1. Rh2RuCuSc8 in I4/mmm, #139: HSE06 formation enthalpy -0.58 eV per atom
2. TaNbNi in Cmmm: r2SCAN mass density 11.96 g/cm³, mean nearest-neighbor separation 2.608 angstrom, a-axis lattice constant 4.205 angstrom, b-axis lattice constant 12.27 angstrom, cell length c 3.578 angstrom, Ta–neighbour distance averaged over the 12 closest atoms 2.842 angstrom